First-principles data

When Ti substituting for Hf in MgHfBi (I4/mmm) (1 in 10) is calculated with r2SCAN+SOC, the N(E) within ~0.4 eV of EF is 0.438 states/eV per atom.